First-principles data

- chd adsorbed on Al-terminated RuAl(100) precovered with 9.3 Al per nm², 1.07 nm² cell, chd: 1,3-cyclohexadiene: rev-vdW-DF2 smallest bond length between C of the adsorbate and Al of the surface 2.08 angstrom, d_max(C-C) within the adsorbate 1.55 angstrom
- CH2CCH(ads) on Al-terminated CuAl2(001), θ phase: rev-vdW-DF2 smallest bond length between C of the adsorbate and Al of the surface 2.00 angstrom, longest carbon-hydrogen bond length in the adsorbate 1.11 angstrom, d_max(C-C) within the adsorbate 1.45 angstrom
- thiophene adsorbed on bare α-Al2O3(0001), coverage 0.73 per nm², intact: r²SCAN+rVV10 shortest C_ads–Al_surf bond distance 2.26 angstrom, largest change in C-C bond length on adsorption 0.020 angstrom, largest change in S-C bond length on adsorption -0.013 angstrom